Computed values

| formula | symmetry | case | method | remark | midgap formation energy [eV] |
|---|---|---|---|---|---|
| CsAg5Te3 | P42/mnm | hydrogen at an interstitial site, in the growth limit that most favours this defect | r²SCAN+rVV10 with HSE06 band edges | - | 1.48 |
| AgMgAsO4 | I-4 | Cr on Mg's site, in equilibrium with the phases into which the crystal would decompose | r²SCAN with HSE06 band edges | further charges may be stable | 1.77 |
| Cu2In2TeS3 | C2 | magnesium on the indium site, in the growth limit that most favours this defect | r²SCAN with HSE06 band edges | - | 0.50 |
| Pr2(HPO3)3·H2O | P21/c | magnesium on the praseodymium site, 4e site (0.32, 0.08, 0.27), in equilibrium with the decomposition products of the host | r²SCAN with HSE06 band edges | further charges may be stable | 1.39 |
| HfTiO4 | P2/c | N on O's site, site 4g at 0.25 0.44 0.99, in the growth that favours it most | r²SCAN with HSE06 band edges | further charges may be stable | 1.89 |
| YBO2Se | Cmc21 | selenium-on-boron antisite defect, in the growth limit that most favours this defect | r²SCAN with HSE06 band edges | - | 3.68 |
| ilmenite-type CaSnO3 | - | lithium on the calcium site, in the growth limit that most favours this defect | r²SCAN with HSE06 band edges | - | 0.82 |
| perovskite CaZrS3 | Pnma | europium on the calcium site, in the growth limit that most favours this defect | r²SCAN with HSE06 band edges | Its formation energy is below zero at every Fermi level, so either the crystal takes up this defect in bulk, or a competing phase that would limit it isn't listed | -0.20 |
| BeSiAsP | Cc | oxygen on the arsenic site, in the growth limit that most favours this defect | r²SCAN with HSE06 band edges | - | 3.24 |
| HgBeSe2 | Pna21 | beryllium-site vacancy, in the growth limit that most favours this defect | r²SCAN with HSE06 band edges | - | 0.76 |
| ordered GeSe0.5S0.5 | Pmc21 | sulfur-on-germanium antisite defect, 2b site (0.5, 0.36, 0.25), under growth conditions most favorable to the defect | r²SCAN+rVV10 with HSE06 band edges | further charges may be stable | 1.77 |
| Tm3B5O12 | Pmna | thulium self-interstitial, in the growth limit that most favours this defect | r²SCAN with HSE06 band edges | - | 4.80 |
| Ba3Al(BO3)3 | R-3 | B on Al's site, site 3a at 0 0 0, in the growth that favours it most | r²SCAN with HSE06 band edges | further charges may be stable | 2.69 |
| MgBeSe2 | I-42d | magnesium-on-beryllium antisite defect, in the growth limit that most favours this defect | r²SCAN with HSE06 band edges | - | 0.18 |
| Mg2SnSiAs4 | I-4 | antimony on the tin site, in the growth limit that most favours this defect | r²SCAN+rVV10 with HSE06 band edges | - | 0.81 |
| α-AgGaO2 | R-3m | Nd on Ag's site, in equilibrium with the phases into which the crystal would decompose | r²SCAN with HSE06 band edges | further charges may be stable | 4.36 |